{"compound": "Hf1 S3 Se1 Ta1", "space_group": "Pm", "method": "TM", "density of states within about 0.2 eV of the Fermi energy [states/eV per atom]": 0.351}
{"compound": "molybdenum ditelluride", "system": "two-dimensional structure", "method": "MS-B86bl", "E_vac − E_CBM [eV]": 3.80}
{"compound": "KNaGeO3", "space_group": "Pna21", "system": "neutral O vacancy (site 2 of 3), 48-atom cell", "method": "PBE0", "calculated widest DOS gap near the Fermi level E_F [eV]": 4.491, "calculated energy gap between occupied and unoccupied states [eV]": 4.491}
{"compound": "B2 Pd2 Pt1", "space_group": "C2", "method": "MS-B86bl", "density of states within about 0.4 eV of the Fermi energy [states/eV per atom]": 0.154, "energy relative to the composition-weighted average of Pt3B2 and Pd3B2 in their R-3c forms [meV atom⁻¹]": -15.26}